Simulation summary

When the reaction Y* + 3 F* + 3 HI(g) → Y vacancy + YI3(g) + 3 HF(g) at a top Y atom (originally bonded to 8 F) on YF$_{3}$ (010) (1.66 nm² cell) is calculated with RPBE//r2SCAN+rVV10 (remark: r2SCAN+rVV10 missed its lab check on which materials etch), the energy change of the overall reaction per etched atom is 3.99 eV.

When an O atom (bonded to 4 In; 3.34 Å from the defect) at interstitial H (charge -1; as a hydroxyl; nearest metals In at 2.4 Å, In at 2.5 Å, In at 2.7 Å, In at 2.9 Å and In at 2.9 Å) in In$_{2}$O$_{3}$ in the amorphous state is calculated with LAK on r2SCAN geometries (remark: such values missed their lab check; a learned potential made the glass; it may ionize in a larger cell; metals trap two of the electrons, and in HSE06 such forms are almost never as stable as charge +1; includes a lasting rearrangement of the glass), the ¹⁷O quadrupole coupling constant (C_Q) is 1.81 MHz.

When the reaction O(g) → O(surface) on initially bare RuAl(110), after adsorbing 4.0 O per nm² (1.00 nm² cell) is calculated with r2SCAN+rVV10 (remark: this method missed its lab check; a rebuilt layer, which a real surface needn't reach; r2SCAN+rVV10's magnetism here may be an artefact), the mean energy of reaction for building up this coverage from zero is -6.62 eV.

We ran r2SCAN+rVV10 on Bi/AlN(10$\bar{1}$0) (single adatom, bare surface) (remark: this method missed its lab check on barriers; assumes that the spin changes freely along the path) and found that its lowest hopping diffusion barrier is 0.564 eV and its E$_{a}$ for hopping along the second-fastest diffusion direction is 1.300 eV.